Simulation summary

With r²SCAN+rVV10, we obtain for a surface Ir atom (bonded to H and 9 Ir, and to Si of the adsorbate; 1.1 Å below the adsorbate-free surface's top heavy atom) beside reacted SiH4 (split into SiH2 (on Ir and O) and 2 × H (on Ir)) on Ir(111) slab with a p(2×2) array of O adatoms in threefold fcc positions (¼ monolayer) (θ = 0.98 nm⁻²) (remark: other products may be lower) a bond length Ir-H of 1.60 Å, a shortest bond length Ir-Ir of 2.72 Å, a longest bond length Ir-Ir of 2.83 Å and a bond length Ir-Si (to the adsorbate) of 2.38 Å.